Calculated properties

When Cs2O4Os (space group No. 63) is calculated with r²SCAN+rVV10, the heat of formation is -1.51 eV atom⁻¹.
We ran r²SCAN on Ba2Pd4CuGa3 (space group P-4m2) and found that its N_5d(E_F) of Ba in states/(eV·Ba atom) is 0.49, its N_4d(E_F) of Pd in states/(eV·Pd atom) is 0.22, its N_3d(E_F) of Cu in states/(eV·Cu atom) is 0.10, its N_4s(E_F) of Ga in states/(eV·Ga atom) is 0.074 and its N_4p(E_F) of Ga in states/(eV·Ga atom) is 0.68.
When Cs2Pd3S4 (space group No. 69) is calculated with r²SCAN+rVV10, the elastic constant C44 is 10.7 GPa, the elastic constant C55 is 9.5 GPa and the elastic constant C66 is 15.6 GPa.
When Ba2Ce3O8 (space group No. 12) is calculated with r²SCAN shifted to the HSE06 gap, the index of refraction for 589 nm light polarized perpendicular to the bc-plane is 1.89, the refractive index n_c at 589 nm is 2.03 and the index of refraction along b at a wavelength of 589 nm is 2.06.
We ran r²SCAN on Ru2TaTi (space group No. 123) and found that its heat of formation is -0.61 eV atom⁻¹.
When vanadium sesquisulfide (V2S3) (space group No. 2) is calculated with r²SCAN, the B_0 is 73 GPa.
We ran r²SCAN+rVV10 on CdRbScSe3 (space group No. 11) and found that its cell volume per atom is 28.4 Å³ per atom.
When AsSe3Y4 (space group No. 221) is calculated with r²SCAN, the elastic constant C11 is 205 GPa, the elastic constant C12 is 24.5 GPa and the elastic constant C44 is 28.7 GPa.
We ran r²SCAN on Co3La5 (space group No. 2) and found that its mean Bader charge on lanthanum atoms is 0.85 e and its mean Bader charge on cobalt atoms is -1.42 e.
We ran r²SCAN on AsCoSb (space group No. 31) and found that its electronic DOS at the Fermi energy is 0.28 per eV per atom.
When Br2Cl4K2Pd (space group No. 139) is calculated with r²SCAN+rVV10, the electron effective mass in the ab plane is 0.63 mₑ and the electron m* (∥ c) is 0.43 mₑ.
When Ru2Sc8Zn (space group No. 44) is calculated with r²SCAN, the G is 26.9 GPa, the Young's modulus is 72.9 GPa, the Poisson's ratio ν is 0.35, the volumetric mass density is 4.61 g/cm^3, the bulk modulus under hydrostatic loading is 81.8 GPa and the elastic anisotropy index Aᵁ is 0.82.